DFT results

Ca₂Rh₃Zn [R3̄m, rhombohedral]
functional: DFT (r2SCAN)
volume: 17.6 Å³/atom

UH2I2Cl2 [C2/m]
functional: r2SCAN+rVV10
mean Bader charge (U): 2.15 e
mean Bader charge (H): 0.00 e
mean Bader charge (I): -0.51 e
mean Bader charge (Cl): -0.56 e

Mn2Fe3Ge [I41/amd]
functional: DFT (r2SCAN)
states at the Fermi level per eV per atom of its element (Mn 3d): 0.41
states at the Fermi level per eV per atom of its element (Fe 3d): 0.56
states at the Fermi level per eV per atom of its element (Ge 4s): 0.008
states at the Fermi level per eV per atom of its element (Ge 4p): 0.24

Ba₂PdS₃ [Immm, orthorhombic]
functional: HSE06+SOC
hole mass in the heaviest direction: 34 m_e
hole density of states mass: 3.9 m_e
effective density of valence states at 300 K: 2e+20 per cm³

Ca₂InGaO₅ [Cmc2₁, orthorhombic]
functional: DFT (r2SCAN)
electron density of states mass: 0.35 m_e
effective density of conduction states at 300 K: 5.1e+18 per cm³
distance to the next conduction band: 1.35 eV
hole mass: 2.2 m_e
hole density of states mass: 7.6 m_e
effective density of valence states at 300 K: 5.2e+20 per cm³

Rb₂K₃O₃ [Cm, monoclinic]
functional: r2SCAN+rVV10
formation energy: -1.06 eV/atom

LaFe2B2 [I4/mmm]
functional: DFT (r2SCAN)
interband ε2 (0.5 eV): 67
interband ε2 (0.75 eV): 40
interband ε2 (1 eV): 21
interband ε2 (1.25 eV): 20
interband ε2 (1.5 eV): 18
interband ε2 (2 eV): 13

LaGdZn₆Si₃ [P6̄, hexagonal]
functional: DFT (r2SCAN)
volume: 18.0 Å³/atom

KBiBeF₆ [P2₁/m, monoclinic]
functional: DFT (r2SCAN)
calculated least direct gap with spin-orbit coupling: 5.02 eV

NaSr₂CrF₈ [P2₁/c, monoclinic]
functional: r2SCAN+U
electrons per atom (filled shells, Cr 3d): 3.9
band centre from the valence band top (filled shells, Cr 3d): -2.00 eV
electrons per atom (filled shells, F 2p): 5.7
band centre from the valence band top (filled shells, F 2p): -3.22 eV

ThCoSiC [P4/nmm, tetragonal]
functional: DFT (r2SCAN)
mean Bader basin volume (Th): 19.8 Å³
mean Bader basin volume (Co): 13.9 Å³
mean Bader basin volume (Si): 10.8 Å³
mean Bader basin volume (C): 16.3 Å³

Fr3MnBr5 [I4/mcm]
functional: r2SCAN+U+rVV10
magnetisation: 0.16 T